DFT results

| Formula | System | Theory | Remark | Result |
|---|---|---|---|---|
| oxygen vacancy near the a-Al₂O₃/a-InGaZnO₄ interface | interface 2, depth 5.1 Å into a-InGaZnO₄, CN(In) = 2, CN(Zn) = 2 | r2SCAN | one site in one model; includes a wider rearrangement of the stack; not converged with the cell's size; a lower structure may be missing; the same calculation in HSE06 missed its lab check | effective correlation energy U (charge +1) -1.23 eV |
| SiO2 on Si(110) | Si dangling bond (backed by three Si, a centre of the Pb family) near the interface, 0.8 Å into the Si from interface 2 | HSE06 | one site in one model; this method failed its lab check | effective correlation energy U (charge 0) 0.97 eV |
| N_O in amorphous In-Ga oxide (In:Ga = 2:1) | O site, first-shell In at 2.14, 2.16, 2.20 and 2.38 Å in the undefected cell | HISS | a learned potential made the glass; not checked against measurements, and a related check on crystals missed; a single hole may be bound too weakly; one site in one model | effective correlation energy U -0.56 eV |
| an interstitial O2 molecule in amorphous In-Ga-Zn oxide (In:Ga:Zn = 5:1:3) | at a site beside a void where it rests at charge 0 as a triplet O2 molecule, with O bonded to no metal, and O bonded to no metal | HISS | a learned potential made the glass; not checked against measurements, and a related check on crystals missed; one site in one model; includes a lasting rearrangement of the glass | effective correlation energy U 0.68 eV |